Computed values

Crystal, Symmetry, Functional, Net magnetic moment [μB per atom]
Bi2CuO4, "P4/ncc, tetragonal", r2SCAN+U, 0.0
Tl3BiF6, P21/c, r2SCAN, 0.0
Ti5ON4, "R-3m, rhombohedral", r2SCAN, 0.0
Mn3Cu2As3, "I4/mmm, tetragonal", r2SCAN, 0.6
NiCu3Ga4Al4, R-3m, r2SCAN, 0.0
Cs8Zn3BeTi4O16, "C2, monoclinic", r2SCAN, 0.0
Zr2Nb2Zn, "I4/mmm, tetragonal", PBEsol, 0.0
PF3, "Pnma, orthorhombic", r2SCAN+rVV10, 0.0
Na9Tl3Bi4, Pm-3m, r2SCAN+rVV10, 0.0
Pb2GeTa4O13, P21, r2SCAN, 0.0
K2Nb2MoSi6N12, P-62m, r2SCAN, 0.0
GaAl3Sb4, "P-43m, cubic", r2SCAN+rVV10, 0.0
InGeSiAs, "Pmn21, orthorhombic", r2SCAN+rVV10, 0.0
RbIrTaO6, "P4122, tetragonal", r2SCAN, 0.0
TlAu2ScCl6, "C2/m, monoclinic", HSEsol, 0.0
ZnGa2GeN4, "I-42m, tetragonal", r2SCAN+rVV10, 0.0
In2PS, "P4/mmm, tetragonal", r2SCAN, 0.0
Cs4HgCdSn2, "P42/m, tetragonal", r2SCAN+rVV10, 0.0
CsCl-type CaHg, -, r2SCAN+rVV10, 0.0
Ti4ON4, "I4/mmm, tetragonal", r2SCAN, 0.0
Cu2AuTaTe4, P-42m, r2SCAN+rVV10, 0.0
Li9O4, "P-31m, trigonal", r2SCAN, 0.0
Ba2AuSn16, "Fd-3m, cubic", r2SCAN, 0.0
K7CaSc(CN2)6, "R3m, rhombohedral", r2SCAN, 0.0
CuSn2SbTe3Se, "R3m, rhombohedral", r2SCAN, 0.0
Ca3MgGe2Te2O14, "C2/m, monoclinic", HSE06, 0.0
CdGaAsS, Pmm2, r2SCAN, 0.0
Nb2IrAl3, "P63/mmc, hexagonal", PBEsol, 0.0
WRe8Ru, "Amm2, orthorhombic", r2SCAN, 0.0
TiTaIrPtGe2, "R3m, rhombohedral", HSE06, 0.0
NaGaSn3, "Pnma, orthorhombic", HSE06+D3, 0.0
SiTe2O8, "P-1, triclinic", HSE06, 0.0